rhombohedral In1 Mn2 Pb1 Pd4 (R-3m) / PBEsol+DMFT / computed VBM–CBM gap 0.00 eV